Computed values

Q: What does binary-encounter-Bethe (BEB) theory on Hartree-Fock orbitals with an ωB97M-V threshold give for gaseous YF2 (name: yttrium difluoride) (remark: not checked against measurements; Hartree-Fock's electronic state may differ from DFT's)?
A: The total electron-impact ionization cross section at 50 eV is 5.64 Å², the total electron-impact ionization cross section at 70 eV is 6.07 Å², the total electron-impact ionization cross section at 100 eV is 6.11 Å², the total electron-impact ionization cross section at 200 eV is 5.22 Å², the total electron-impact ionization cross section at 500 eV is 3.30 Å² and the total electron-impact ionization cross section at 1000 eV is 2.07 Å².

Q: What does binary-encounter-Bethe (BEB) theory on Hartree-Fock orbitals with an ωB97M-V threshold give for gaseous In(NH2)2 (name: diamidoindium) (remark: not checked against measurements)?
A: The total electron-impact ionization cross section at 50 eV is 8.78 Å², the total electron-impact ionization cross section at 70 eV is 9.36 Å², the total electron-impact ionization cross section at 100 eV is 9.22 Å², the total electron-impact ionization cross section at 200 eV is 7.58 Å², the total electron-impact ionization cross section at 500 eV is 4.65 Å² and the total electron-impact ionization cross section at 1000 eV is 2.88 Å².

Q: What does binary-encounter-Bethe (BEB) theory on Hartree-Fock orbitals with an ωB97M-V threshold give for gaseous LuBr (name: lutetium monobromide) (remark: not checked against measurements; Hartree-Fock's electronic state may differ from DFT's)?
A: The total electron-impact ionization cross section at 50 eV is 9.15 Å², the total electron-impact ionization cross section at 70 eV is 9.05 Å², the total electron-impact ionization cross section at 100 eV is 8.43 Å², the total electron-impact ionization cross section at 200 eV is 6.48 Å², the total electron-impact ionization cross section at 500 eV is 3.95 Å² and the total electron-impact ionization cross section at 1000 eV is 2.54 Å².

Q: What does binary-encounter-Bethe (BEB) theory on Hartree-Fock orbitals with an ωB97M-V threshold give for gaseous Sb(vinyl)2 (name: divinylantimony) (remark: not checked against measurements)?
A: The total electron-impact ionization cross section at 50 eV is 14.0 Å², the total electron-impact ionization cross section at 70 eV is 14.3 Å², the total electron-impact ionization cross section at 100 eV is 13.5 Å², the total electron-impact ionization cross section at 200 eV is 10.3 Å², the total electron-impact ionization cross section at 500 eV is 5.85 Å² and the total electron-impact ionization cross section at 1000 eV is 3.50 Å².